With DFT-PBEsol, we obtain for cubic Ba4O12PbZr3 [Im-3m] (+0.8% [111] uniaxial strain) (remark: without LO-TO splitting) a maximum zone-center phonon frequency (no LO-TO splitting) of 755 1/cm.

With vdW-DF-cx, we obtain for AlB2-type tantalum diboride [P6/mmm] ((10-10)-plane biaxial strain: +2.4%) (remark: doubtful; without LO-TO splitting) a maximum zone-center phonon frequency (no LO-TO splitting) of 806 1/cm.

Calculations on tetragonal Mg2SeTe [I-42d] (under an applied pressure of 3 GPa) with DFT-PBEsol (remark: without LO-TO splitting) yield a maximum zone-center phonon frequency (no LO-TO splitting) of 323 1/cm.

Calculations on orthorhombic Ag5Pd [Cmmm] ((100)-plane biaxial strain: +0.8%) with PET-MAD-S 1.6 (machine-learned potential) (remark: without LO-TO splitting) yield a maximum zone-center phonon frequency (no LO-TO splitting) of 162 1/cm.

Calculations on orthorhombic AlAs3In3Sb [Pmm2] (under an applied pressure of 1 GPa) with CHGNet 0.3.0 (machine-learned potential) (remark: doubtful: it relaxed to a cell whose proportions differ from the given one's by over 8%; without LO-TO splitting) yield a maximum zone-center phonon frequency (no LO-TO splitting) of 248 1/cm.

Calculations on cubic AgCl6Cs2Ga [Fm-3m] with DFT-PBEsol (remark: without LO-TO splitting) yield a maximum zone-center phonon frequency (no LO-TO splitting) of 276 1/cm.

Calculations on In5As3SO2 [Pmm2] (-0.8% uniaxial strain along [100]) with DFT-PBEsol (remark: without LO-TO splitting) yield a maximum zone-center phonon frequency (no LO-TO splitting) of 499 1/cm.

With DFT-r2SCAN, we obtain for orthorhombic Co3LaPd2 [Cmmm] (-1% [010] uniaxial strain) (remark: without LO-TO splitting) a maximum zone-center phonon frequency (no LO-TO splitting) of 286 1/cm.